Crystal  Method  Average electron effective mass [m_0]
half-Heusler ZrPtPb  LDA  0.77